the gas-phase silylation Ru(C2H5)Cp(CO)2 + SiH2Cl2 → Ru(SiHCl2)Cp(CO)2 + C2H6
functional: ωB97X-D3(BJ)
S(TS) − S(separated reactants) at 298 K and 1 bar on the singlet spin surface: -190.5 J/(mol K)
ΔZPE‡ (singlet, relative to separated reactants): 1.2 kJ mol⁻¹

protonolysis reaction SiH2Cl2(g) + CH3CH2OH(g) → SiHCl2OCH2CH3(g) + H2(g)
functional: ωB97X-D3(BJ)
S(TS) − S(separated reactants) at 298 K and 1 bar on the singlet spin surface: -171.4 J/(mol K)
ΔZPE‡ (singlet, relative to separated reactants): -5.1 kJ mol⁻¹

gas-phase ligand exchange SiH2(CH3)(N(CH3)2) + SiH4 → SiH3N(CH3)2 + SiH3CH3
functional: ωB97X-D3(BJ)
S(TS) − S(separated reactants) at 298 K and 1 bar on the singlet spin surface: -167.8 J/(mol K)
ΔZPE‡ (singlet, relative to separated reactants): 14.5 kJ mol⁻¹

reaction VCl4(g) + SiH4(g) → V(SiH3)Cl3(g) + HCl(g)
functional: ωB97X-D3(BJ)
activation entropy at 298 K and 1 bar relative to the separated reactants on the doublet surface: -126.0 J/(mol K)
zero-point energy of the doublet transition state relative to the separated reactants: -2.3 kJ mol⁻¹